First-principles data

Formula & Symmetry & Case & Method & Remark & Result \\
\hline
alpha-cristobalite SiO2 (101) surface carrying 4.9 × 10¹⁴ single silanols/cm² & - & band of the antisymmetric Si-O stretch of O bonded to Mg and two Si (mixed with the bend of OH bonded to Si; 2 modes per cell) at the reacting site before the step Mg-O-H* + HfCl4 → Mg-O-HfCl3* + HCl (earlier: MgCp2 binds at O-H and loses Cp as CpH, then H2O replaces the grafted group's Cp with OH, releasing CpH), 1.6 nm² supercell & rev-vdW-DF2 & such values missed their lab check in r2SCAN+rVV10; other bonds also changed, which the equation doesn't show & intensity-weighted average harmonic wavenumber 955 cm^-1 \\
pristine Mo(110) & - & band of the in-plane vibration of H bonded to three Mo (mixed with the up-and-down vibration of H bonded to three Mo; 2 modes per cell) at the reacting site after the step Me* → CH2* + H* (earlier: Me is adsorbed alone), 1.1 nm² supercell & r2SCAN+rVV10 & such values missed their lab check in r2SCAN+rVV10; the product may have lower forms & intensity-weighted average harmonic wavenumber 807 cm^-1; harmonic frequency of the deuterated isotopologue (D replacing H) 572 cm^-1 \\
aminated monoclinic HfO2(001), with 3.8 bridging NH2 and 3.8 bridging OH per nm² & - & band of the Mo-O stretch of O bonded to Hf and Mo (mixed with the wag of NH2 bonded to two Hf; one mode per cell) at the reacting site after the step N-H* + MoO2Cl2 → N-MoO2Cl* + HCl, 1.1 nm² cell & r2SCAN+rVV10 & such values missed their lab check in r2SCAN+rVV10; the product may have lower forms & ν̃_harm 797 cm^-1 \\
zircon-type hafnium silicate & - & lanthanum-on-hafnium substitution adjacent to a boron-on-silicon substitution, charge 0, Cs symmetry, local vibrational mode: the highest of 3 & RPBE at r2SCAN's lattice & its lab check passed, but had no case like this & ν_harm 1217 cm^-1 \\
gallium nitride (GaN) & - & lithium-on-gallium substitution adjacent to an iron-on-gallium substitution, charge -2, Cs symmetry, local vibrational mode: the 6th highest of 9, mainly a stretch of N-Li, in a phonon gap & DFT-r2SCAN & its lab check passed, but had no case like this & ν_harm 486 cm^-1; harmonic vibrational wavenumber after ⁷Li → ⁶Li substitution of the defect Li atom 512 cm^-1; ν̃_harm (¹⁴N → ¹⁵N at an N 2.05 Å from the defect Li) 479 cm^-1 \\
Ru(0001), with a quarter layer of O in hcp hollows (2×2) & - & band of the antisymmetric deformation of CH3 bonded to N (mixed with the umbrella of CH3 bonded to N; the highest in wavenumber of 3 such; one mode per cell) at the reacting site after the step SiMe3(NMe2) → SiMe3* + NMe2*, 1.0 nm² cell & r2SCAN+rVV10 & such values missed their lab check in r2SCAN+rVV10; the product may have lower forms & ν̃_harm 1530 cm^-1; harmonic frequency of the deuterated isotopologue (D replacing H) 1149 cm^-1 \\
bare W(110) & - & band of the symmetric W-C stretch of C bonded to Mo, O and three W (mixed with the skeletal bend at C bonded to Mo, O and three W; the lower in wavenumber of 2 such; one mode per cell) at the reacting site after the step Mo(CO)6 → Mo(CO)5* + CO*, 1.1 nm² cell & DFT-PBEsol & such values missed their lab check in r2SCAN+rVV10; the product may have lower forms & ν̃_harm 541 cm^-1 \\
β-Si3N4(0001) with 6.0 NH2 and 6.0 NH per nm² & - & band of the wag of NH2 bonded to Hf and Si (mixed with the twist of NH2 bonded to Hf and Si; the 2nd highest in wavenumber of 4 such; one mode per cell) at the reacting site after the step N-H* + HfBr4 → N-HfBr3* + HBr, 1.5 nm² cell & r2SCAN+rVV10 & such values missed their lab check in r2SCAN+rVV10; the product may have lower forms & ν̃_harm 1037 cm^-1 \\
amorphous InGaZnO4 surface with 6.9 OH groups per nm² & - & band of the antisymmetric C-H stretch of CH3 bonded to N (the lower in wavenumber of 2 such; 2 modes per cell) at the reacting site before the step O-H* + O-SiMe2(NMe2)* → (O)2SiMe2* + HNMe2 (earlier: SiMe2(NMe2)2 binds at O-H and loses NMe2 as HNMe2), 1.2 nm² supercell & r2SCAN+rVV10 & such values missed their lab check in r2SCAN+rVV10; one small patch, and a learned potential made the glass & intensity-weighted average harmonic wavenumber 3024 cm^-1; band position with Morse anharmonic correction 2891 cm^-1; harmonic frequency of the deuterated isotopologue (D replacing H) 2239 cm^-1 \\
zinc-blende GaAs & F-43m & interstitial C, charge 0, Cs but nearly C2v symmetry, local vibrational mode: the highest of 2, mainly a stretch of As-C & HSE06 at r2SCAN's lattice & the ground state's spin is unsure & ω_harm (64-site cell, 1 k-point) 791 cm^-1 \\
alpha-Al2O3 & R-3c & C on Al's site next to La on Al's site, charge -1, C1 symmetry, local vibrational mode: the highest of 2 & RPBE at r2SCAN's lattice & its lab check passed, but had no case like this & ν_harm 1082 cm^-1 \\
zinc-blende Si0.5Ge0.5 & - & interstitial oxygen adjacent to a boron-on-germanium substitution, an ordered alloy, charge -1, Cs symmetry, local vibrational mode: the 9th highest of 11, in a phonon gap & DFT-r2SCAN & its lab check passed, but had no case like this & ν_harm 289 cm^-1; harmonic wavenumber ν̃ after ¹¹B → ¹⁰B isotope substitution of the defect boron atom 290 cm^-1 \\
pristine Al(111) & - & band of the antisymmetric C-H stretch of CH3 bonded to N (the higher in wavenumber of 2 such; 10 modes per cell) at the reacting site after the step Hf(NMe2)4 → Hf(NMe2)3* + NMe2*, 1.1 nm² supercell & r2SCAN+rVV10 & such values missed their lab check in r2SCAN+rVV10; the product may have lower forms & intensity-weighted average harmonic wavenumber 3031 cm^-1; band position with Morse anharmonic correction 2896 cm^-1; harmonic frequency of the deuterated isotopologue (D replacing H) 2244 cm^-1 \\
diamond-cubic Ge & Fd-3m & N on Ge's site next to Si on Ge's site, at the measured lattice, charge -1, Cs symmetry, local vibrational mode: the highest of 5, shared by the defect's N and Si & DFT-r2SCAN & - & ν_harm 701 cm^-1; ω_harm (64-site cell, 1 k-point) 714 cm^-1; harmonic frequency with the defect's ²⁸Si replaced by ³⁰Si 695 cm^-1; harmonic wavenumber after ¹⁴N → ¹⁵N isotopic substitution at the defect N atom 683 cm^-1 \\
bare InAs(110) & - & band of the rock of CH3 bonded to N (the higher in wavenumber of 2 such; one mode per cell) at the reacting site after the step SiMe3(NMe2) → SiMe3* + NMe2*, 1.6 nm² cell & DFT-PBEsol & the product may have lower forms & ν̃_harm 1194 cm^-1 \\
4H-SiC & P63mc & S on C's site next to interstitial N, 4H polytype, charge +1, C1 symmetry, local vibrational mode: the highest of 2 found about its light atoms, an asymmetric C-N-Si stretch & PBEsol at r2SCAN's lattice & - & ν_harm 1298 cm^-1 \\
zircon (ZrSiO4) & - & yttrium-on-zirconium substitution adjacent to a phosphorus-on-silicon substitution, charge 0, C2v symmetry, local vibrational mode: the only one & HSE06 at r2SCAN's lattice & its lab check passed, but had no case like this; may lie within the host's longitudinal optical band & ν_harm 1138 cm^-1 \\
otherwise H-terminated Si(001)-2×1 & - & band of the antisymmetric Si-C stretch of C bonded to four Si (mixed with the rock of SiH3 bonded to C; the lower in wavenumber of 2 such; 2 modes per cell) at the reacting site after the step Si2H6(g) → SiH3* + SiH3* (at the two atoms of one dimer (bare Si and bare C)), 2.4 nm² supercell & rev-vdW-DF2 & the product may have lower forms; less sure, as it couples to atoms that were held & intensity-weighted average harmonic wavenumber 518 cm^-1 \\
beta-gallium oxide & C2/m & zinc-on-gallium substitution adjacent to a silicon-on-gallium substitution, charge 0, at a 4-fold site of Ga, C1 symmetry, local vibrational mode: the highest of 4, mainly a stretch of O-Si & RPBE at r2SCAN's lattice & its lab check passed, but had no case like this & ν_harm 925 cm^-1 \\
zinc-blende InP & F-43m & Be on In's site next to Mg on In's site, charge 0, Cs symmetry, local vibrational mode: the 8th highest of 11 found about its light atoms, in a phonon gap & DFT-r2SCAN & its lab check passed, but had no case like this; the defect has a further local mode, which wasn't calculated; further local modes may be missing & ν_harm 232 cm^-1 \\
cubic yttrium oxide & - & oxygen vacancy defect adjacent to a nitrogen-on-oxygen substitution, charge +1, C1 symmetry, local vibrational mode: the only one, mainly a stretch of Y-N & DFT-r2SCAN & its lab check passed, but had no case like this & ν_harm 671 cm^-1; harmonic wavenumber after ¹⁴N → ¹⁵N isotopic substitution at the defect N atom 655 cm^-1 \\
MgO & Fm-3m & B on Mg's site next to Na on Mg's site, charge -1, Cs symmetry, local vibrational mode: the 3rd highest of 3 & HSE06 at r2SCAN's lattice & its lab check passed, but had no case like this; may lie within the host's longitudinal optical band & ν_harm 741 cm^-1 \\
aluminum nitride (AlN) & - & nitrogen interstitial adjacent to a nitrogen interstitial, charge +1, C1 symmetry, local vibrational mode: the 2nd highest of 3, shared by the defect's N and N & HSE06 at r2SCAN's lattice & - & ν_harm 1309 cm^-1 \\